{"compound": "tetragonal P42/nmc ZrO2 with Be substituting 3.12% of the cation sites and charge-compensating vacancies on 1.56% of the O sites", "system": "in-plane cell vectors of the polar phase's (111) plane scaled by -2% biaxial strain, own orientation of lowest energy, one special quasi-random Zr31BeO63 cell", "method": "r2SCAN meta-GGA", "remark": "not checked against measurements; the tetragonal cell is distorted, and is tetragonal only on average", "shortest pseudocubic lattice parameter [Å]": 5.080, "intermediate pseudocubic lattice parameter [Å]": 5.080, "largest of the three pseudocubic cell lengths [Å]": 5.231}
{"compound": "m-HfO2 (space group P21/c) with substitutional Gd at 3.12% and Sc at 3.12% of cation sites plus charge-compensating vacancies at 1.56% of O sites", "system": "zero pressure, one Hf30GdScO63 SQS", "method": "DFT (PBEsol)", "remark": "not checked against measurements", "shortest pseudocubic lattice parameter [Å]": 5.114, "intermediate pseudocubic lattice parameter [Å]": 5.187, "largest of the three pseudocubic cell lengths [Å]": 5.273}
{"compound": "monoclinic (P21/c) HfO2 with In on 3.12% of the cation sites and Ta on 3.12% of the cation sites", "system": "stress-free, one quasi-random Hf30InTaO64 cell", "method": "r2SCAN meta-GGA", "remark": "not checked against measurements", "shortest pseudocubic lattice parameter [Å]": 5.112, "intermediate pseudocubic lattice parameter [Å]": 5.179, "largest of the three pseudocubic cell lengths [Å]": 5.295}
{"compound": "tetragonal (P42/nmc) ZrO2 with N on 1.56% of the anion sites and F on 1.56% of the anion sites", "system": "stress-free, Zr32O62NF cell", "method": "r2SCAN+rVV10", "remark": "not checked against measurements", "shortest pseudocubic lattice parameter [Å]": 5.087, "intermediate pseudocubic lattice parameter [Å]": 5.087, "largest of the three pseudocubic cell lengths [Å]": 5.203}
{"compound": "monoclinic (P21/c) HfO2 with Mg on 3.12% of the cation sites and compensating vacancies on 1.56% of the O sites", "system": "clamped to the polar phase's (111) plane at 0% biaxial strain, in its own lowest orientation, one quasi-random Hf31MgO63 cell", "method": "r2SCAN+rVV10", "remark": "not checked against measurements; the monoclinic phase is strongly distorted", "shortest pseudocubic lattice parameter [Å]": 5.044, "intermediate pseudocubic lattice parameter [Å]": 5.158, "largest of the three pseudocubic cell lengths [Å]": 5.378}
{"compound": "monoclinic P21/c HfO2 with 6.25% cation-site Mg doping and 3.12% of O sites vacant for charge compensation", "system": "in-plane cell vectors of the polar phase's (001) plane scaled by +2% biaxial strain, own orientation of lowest energy, one special quasi-random Hf30Mg2O62 cell", "method": "DFT (PBEsol)", "remark": "not checked against measurements", "shortest pseudocubic lattice parameter [Å]": 5.107, "intermediate pseudocubic lattice parameter [Å]": 5.123, "largest of the three pseudocubic cell lengths [Å]": 5.307}
{"compound": "tetragonal P42/nmc Hf0.5Zr0.5O2 with Sb substituting 6.25% of the cation sites and charge-compensating vacancies on 1.56% of the O sites", "system": "zero pressure, one Hf15Zr15Sb2O63 SQS", "method": "HSE06 hybrid DFT", "remark": "not checked against measurements; the tetragonal cell is distorted, and is tetragonal only on average", "shortest pseudocubic lattice parameter [Å]": 5.088, "intermediate pseudocubic lattice parameter [Å]": 5.101, "largest of the three pseudocubic cell lengths [Å]": 5.222}
{"compound": "antipolar orthorhombic Pbca Hf0.5Zr0.5O2 with an aluminum cation fraction of 6.25% and a compensating oxygen-vacancy concentration of 1.56% of O sites", "system": "in-plane cell vectors of the polar phase's (111) plane scaled by +2% biaxial strain, own orientation of lowest energy, one special quasi-random Hf15Zr15Al2O63 cell", "method": "r2SCAN meta-GGA", "remark": "not checked against measurements", "shortest pseudocubic lattice parameter [Å]": 5.056, "intermediate pseudocubic lattice parameter [Å]": 5.107, "largest of the three pseudocubic cell lengths [Å]": 5.267}
{"compound": "monoclinic P21/c Hf0.5Zr0.5O2 with 3.12% cation-site Mg doping and 1.56% of O sites vacant for charge compensation", "system": "in-plane cell vectors of the polar phase's (111) plane scaled by -2% biaxial strain, own orientation of lowest energy, one special quasi-random Zr16Hf15MgO63 cell", "method": "r2SCAN+rVV10", "remark": "not checked against measurements; the monoclinic phase is strongly distorted", "shortest pseudocubic lattice parameter [Å]": 5.042, "intermediate pseudocubic lattice parameter [Å]": 5.147, "largest of the three pseudocubic cell lengths [Å]": 5.332}
{"compound": "tetragonal P42/nmc Hf0.5Zr0.5O2 with Ca substituting 6.25% of the cation sites and charge-compensating vacancies on 3.12% of the O sites", "system": "in-plane cell vectors of the polar phase's (111) plane scaled by -2% biaxial strain, own orientation of lowest energy, one special quasi-random Hf15Zr15Ca2O62 cell", "method": "DFT (PBEsol)", "remark": "not checked against measurements; the tetragonal cell is distorted, and is tetragonal only on average", "shortest pseudocubic lattice parameter [Å]": 5.076, "intermediate pseudocubic lattice parameter [Å]": 5.102, "largest of the three pseudocubic cell lengths [Å]": 5.128}
{"compound": "antipolar orthorhombic (Pbca) ZrO2 with Sc on 6.25% of the cation sites and compensating vacancies on 1.56% of the O sites", "system": "clamped to the polar phase's (001) plane at +3% biaxial strain, in its own lowest orientation, one quasi-random Zr30Sc2O63 cell", "method": "DFT (PBEsol)", "remark": "not checked against measurements", "shortest pseudocubic lattice parameter [Å]": 4.901, "intermediate pseudocubic lattice parameter [Å]": 5.201, "largest of the three pseudocubic cell lengths [Å]": 5.404}
{"compound": "Sn-substituted HfO2 with the tetragonal P42/nmc structure and an Sn cation fraction of 6.25%", "system": "in-plane cell vectors of the polar phase's (111) plane scaled by +2% biaxial strain, own orientation of lowest energy, one special quasi-random Hf30Sn2O64 cell", "method": "r2SCAN+rVV10", "remark": "not checked against measurements; the tetragonal cell is distorted, and is tetragonal only on average", "shortest pseudocubic lattice parameter [Å]": 5.079, "intermediate pseudocubic lattice parameter [Å]": 5.082, "largest of the three pseudocubic cell lengths [Å]": 5.214}
{"compound": "tetragonal P42/nmc ZrO2 with Er substituting 12.5% of the cation sites and charge-compensating vacancies on 3.12% of the O sites", "system": "zero pressure, one Zr28Er4O62 SQS", "method": "DFT (PBEsol)", "remark": "not checked against measurements", "shortest pseudocubic lattice parameter [Å]": 5.107, "intermediate pseudocubic lattice parameter [Å]": 5.109, "largest of the three pseudocubic cell lengths [Å]": 5.136}
{"compound": "tetragonal P42/nmc Hf0.5Zr0.5O2 with Zn substituting 3.12% of the cation sites and charge-compensating vacancies on 1.56% of the O sites", "system": "in-plane cell vectors of the polar phase's (111) plane scaled by -2% biaxial strain, own orientation of lowest energy, one special quasi-random Zr16Hf15ZnO63 cell", "method": "DFT (PBEsol)", "remark": "not checked against measurements; the tetragonal cell is distorted, and is tetragonal only on average", "shortest pseudocubic lattice parameter [Å]": 5.069, "intermediate pseudocubic lattice parameter [Å]": 5.084, "largest of the three pseudocubic cell lengths [Å]": 5.222}
{"compound": "monoclinic (P21/c) HfO2 with Gd on 12.5% of the cation sites, Si on 6.25% of the cation sites and compensating vacancies on 3.12% of the O sites", "system": "stress-free, one quasi-random Hf26Gd4Si2O62 cell", "method": "r2SCAN+rVV10", "remark": "not checked against measurements", "shortest pseudocubic lattice parameter [Å]": 5.190, "intermediate pseudocubic lattice parameter [Å]": 5.204, "largest of the three pseudocubic cell lengths [Å]": 5.318}
{"compound": "tetragonal ZrO2:Ga,Ta (P42/nmc, 3.12% Ga and 3.12% Ta relative to all cations)", "system": "zero pressure, one Zr30GaTaO64 SQS", "method": "HSE06 hybrid DFT", "remark": "not checked against measurements", "shortest pseudocubic lattice parameter [Å]": 5.068, "intermediate pseudocubic lattice parameter [Å]": 5.068, "largest of the three pseudocubic cell lengths [Å]": 5.219}